First-principles data

We ran optB88-vdW on a (11-20)-oriented AgAl surface (R-3m) (d<sub>slab</sub> = 10.2 Å) and found that its computed band gap is 0.00 eV.

When Mo<sub>3</sub>CP<sub>2</sub> (R32) is calculated with DFT-LDA, the density of states within about 0.4 eV of the Fermi energy is 0.430 states/eV per atom.

We ran EAM (force field) on TiTaWMo (Cmm2) and found that its mean atomic volume is 16.7 Å3/atom.

When AlInGa4Se3S3 (Cm) is calculated with r²SCAN+rVV10 (remark: doubtful: it includes the strain energy of another functional's geometry), the E<sub>form</sub> is -0.76 eV per atom.

We ran DFT (PBE) on a (10-10)-oriented Na<sub>2</sub>MgPb surface (P6<sub>3</sub>/mmc) (d<sub>slab</sub> = 13.4 Å) and found that its specific surface energy is 0.57 J/m^2.

When La substituting for Hf in HfO2 (Pca21) (1 in 8) is calculated with DFT (r2SCAN), the net μ<sub>spin</sub> per cell is 0.999 μ_B and the largest local magnetic moment (spin contribution) is 0.461 μ_B.

When CoCuGeSi (Pmn21) is calculated with WC, the density of states within about 0.2 eV of the Fermi energy is 0.375 states/eV per atom.

We ran DFT (PBE) on the (100) surface of InAlO3 (C2/m) (6.3 Å film) (remark: doubtful: it includes the strain energy of another functional's geometry) and found that its specific surface energy is 0.34 J/m^2.

We ran DFT (PBEsol) on Li2NbBiO6 (R-3) and found that its direction-averaged hole mass m<sub>h</sub> (harmonic mean) is 2.092 m₀, its G<sub>VRH</sub> is 77.18 GPa, its Young's modulus E in the Hill approximation is 192.7 GPa, its elastic constant C<sub>11</sub> is 227.9 GPa and its elastic constant C<sub>12</sub> is 56.42 GPa.

We ran DFT (PBE) on Ca<sub>Y</sub> in YAgF<sub>4</sub> (R-3m) (1-in-4 replacement) and found that its cell parameter a is 3.928 Å, its lattice constant c is 19.81 Å, its average of the 8 shortest interatomic distances from the doping site is 2.385 Å and its change in cell volume per atom is -3.556 %.

When a (010)-oriented Ta<sub>2</sub>O<sub>5</sub> surface (Pmmn) (d<sub>slab</sub> = 6.5 Å) is calculated with HSE06@PBE, the ionization potential (IP) is 6.82 eV.

We ran hybrid DFT (HSE06) on neutral S<sub>Ga</sub> in a sheet of GaS (36-site supercell) and found that its computed maximum bandgap in the neighbourhood of the Fermi energy is 1.633 eV, its computed HOMO-LUMO energy gap ΔE<sub>HL</sub> is 0.816 eV and its largest local magnetic moment (spin contribution) is 0.389 μ_B.

Measurements on AgCl (Fm-3m) find an ionisation energy of 7.55 eV (UPS). We ran PW91 on a (001)-oriented NaCl-type AgCl surface (d<sub>slab</sub> = 16.3 Å) and found that its ionization potential (IP) is 5.55 eV.

When a sheet of As2Se3 (R-3m) (2 layers) is calculated with hybrid DFT (HSE06), the electron affinity is 4.51 eV.

We ran DFT (PBE) on the (100) surface of Zn3O2S (Imm2) (7.0 Å film) and found that its computed E<sub>g</sub> (direct) is 1.794 eV.

When a (001)-oriented CaC2-type BaO<sub>2</sub> surface (d<sub>slab</sub> = 13.7 Å) is calculated with HSE06@PBE, the ionization potential (IP) is 5.68 eV.